Computed values

Compound  Space group  System  lab value  Theory  Remark  Result
C7H4BrNSe  P21  -  -  r2SCAN+D3(BJ)-ATM  -  me* 2.13 mₑ
CuGe2O5  P-1  constrained to the CdGe2O5 lattice  -  HSE06 hybrid DFT  -  net magnetization 0.1 μB/atom
BaFeS2O8  P-3m1  under uniaxial strain of -0.75% in the [0001] direction  -  r2SCAN meta-GGA  -  largest local magnetic moment (spin contribution) 3.594 μB; E_strain 0.151 meV per atom; uniaxial stress (+ tensile, − compressive) -0.443 GPa
MgCdZn2O4  Pm  -  -  HSE06@PBE  -  computed electronic band gap 2.4 eV
C4H8N10O8  P-1  +0.8% equibiaxial strain in (010)  -  r2SCAN+D3(BJ)  doubtful  me* 4.37 mₑ
Li2O  Pnma  at 12 GPa  -  DFT-LDA  -  computed smallest direct gap 6.911 eV
Al2TaC2  C2/c  -  -  DFT (PBEsol)  -  θD from elastic constants 485.4 K
CuAuNiSn2  P3m1  -  -  PET-OMat-S (machine-learned potential)  -  E_form -0.1 eV/atom
Ca3N2  P63/mmc  -  Ca3N2 (α, anti-bixbyite, Ia-3): band gap = 1.55 eV  PBEsol+D3(BJ)  -  computed electronic band gap 0.8 eV
MnZn3Te2Se2  Cmm2  -  -  SevenNet-l3i5 (machine-learned potential)  not the ground state  lowest zone-center optical phonon frequency (negative if imaginary) 48.48 cm-1
BaP2O4H4  Ccce  under uniaxial strain of -0.5% in the [001] direction  -  BLYP+D3(BJ)  doubtful: it relaxed to a cell whose proportions differ from the given one's by over 8%  me* 0.59 mₑ
Si2AsP  Amm2  -  -  DFT (PBEsol)  -  computed electronic band gap 0.0 eV